DFT results

With r2SCAN+rVV10, we obtain for Cl substituting for O (site 1 of 2) in MgMn2SnO6 in R3 (1 in 24) a net spin moment of the cell of 33 μB and a largest spin moment on one atom of 4.197 μB.
Calculations on Ba8ZnHg3As2P6 in P1 with GGA-PBEsol (remark: doubtful: the gap is so narrow that the bands may be inverted) yield a mean electron effective mass of 0.13 m_e.
Calculations on V3Sn5Ge in C2 with PBEsol+DMFT yield a largest lasting moment of a d shell in the paramagnet of 0.822 μB, a largest instantaneous moment of a d shell of 2.192 μB and a mass enhancement of the quasiparticles of 1.732.
Calculations on a (100) slab of HfVGe in P4/nmm (3.7 Å thick film) with r²SCAN yield a mean distance to the nearest neighbour of 2.561 Å, a distance between the film's outermost nuclei of 2.150 Å and a shortest distance between two atoms of 2.465 Å.